{"compound": "zero-bias MIM junction of FE Hf0.5Zr0.5O2(001) (Pca2_1) with Au(111) on both sides", "system": "t_FE = 8 cation layers, ordered alloy, Au (FCC) strained to match the FE, single domain, abrupt metal/FE interfaces, P = 0 for cubic fluorite", "method": "PBEsol on r2SCAN+rVV10 geometries", "remark": "the same calculation in HSE06 missed its lab check; an electrode reconstructed", "Φ_p (P pointing toward the interface) [eV]": 1.40}